Calculated properties

We ran r2SCAN meta-GGA on OsSc₂Sn [#123] and found that its atomic volume is 19.9 Å³/atom.